Ag4Pd2Ca (I4/mmm, tetragonal) by PBEsol => compression modulus 108 GPa
ordered CaSe0.5Te0.5 (P-6m2, hexagonal) by LDA => theoretical lowest direct bandgap 2.304 eV
NbTiLa2Ge2 (P-4m2, tetragonal), +1% biaxial strain parallel to (001) by PBEsol => electronic DOS in a window of about ±0.2 eV centered on the Fermi energy 1.073 states/eV per atom, energy difference ΔE with respect to the unstrained lattice 1.728 meV/atom, average in-plane stress (σ_xx + σ_yy)/2 (tensile > 0) 1.001 GPa
ScY3Ge4 (Cm, monoclinic) by PBEsol => compression modulus 89 GPa
Mg3BN3 (P4/mmm, tetragonal) by PBEsol (remark: doubtful: two programs disagree under PBEsol) => c-axis lattice thermal conductivity at room temperature 11.89 W m⁻¹ K⁻¹
Ni5Sc (F-43m, cubic) by HSE06 => electronic DOS in a window of about ±0.2 eV centered on the Fermi energy 0.730 states/eV per atom, modulus of rigidity (Hill average) 82.64 GPa, Young's modulus (Voigt–Reuss–Hill average) 213.8 GPa, elastic stiffness c11 267.6 GPa, elastic stiffness c12 125.3 GPa, elastic stiffness c44 91.35 GPa
Be4Te3Se (Amm2), +2% biaxial strain in the (010) plane by r2SCAN => lowest optical-branch frequency at the BZ center (negative for an imaginary mode) 30.14 cm⁻¹
Mg3CdS4 (P-43m), -2.25% uniaxial strain along [001] by HSEsol => theoretical energy band gap 3.68 eV